{"formula": "Co3 Ge3 Ru1 Si1", "sg": "R3, rhombohedral", "xc": "DFT-PBEsol", "mean density of states in a window of roughly ±0.4 eV centred on EF [states/eV per atom]": 0.616, "spin polarization near the Fermi level [%]": -21.15, "maximum local spin moment [μ_B]": 0.291}